tetragonal Ba₃GeO₅ (I4/mcm, #140), no spin
functional: r2SCAN
average volume per atom: 17 Å^3/atom

tetragonal AuKF₂ (I4₁/amd, #141)
functional: r2SCAN
average volume per atom: 20 Å^3/atom

triclinic FeMgF₆ (P1̄, #2)
functional: r²SCAN+U
average volume per atom: 12 Å^3/atom

Re2B (Fddd)
functional: r2SCAN
average volume per atom: 11 Å^3/atom

cubic Ni₃BaAs₃ (Pm3̄, #200)
functional: r2SCAN
average volume per atom: 19 Å^3/atom

orthorhombic Ru₂CoCaB₂ (Cmmm, #65)
functional: PBE
average volume per atom: 12 Å^3/atom

CeNiZn (P-62m)
functional: r2SCAN
average volume per atom: 18 Å^3/atom

cubic LuTlCs₂F₆ (Fm3̄m, #225)
functional: PBE
average volume per atom: 23 Å^3/atom